Computed values

| compound | symmetry | method | result |
|---|---|---|---|
| rhombohedral Al₄Si₃ (aluminum silicide) | R3, #146 | r2SCAN meta-GGA | magnetic moment 0.00 μB/atom |
| tetragonal MnZnGa intermetallic | P4/nmm, #129 | r2SCAN meta-GGA | maximum local moment m_max 3.48 Bohr magnetons; magnetization 0.00 T; modulus of the electron spin polarization P(EF) 0.00 %; lowest energy among non-FM spin configurations, referenced to FM -26.2 meV per magnetic atom |
| orthorhombic In₂SnO₄ (indium tin oxide) | P2₁2₁2₁, #19 | r2SCAN+rVV10 | atomic volume 13.5 A^3/atom |
| orthorhombic BeP₂S₆ | Fdd2, #43 | r2SCAN meta-GGA | ΔEf -0.43 eV per atom |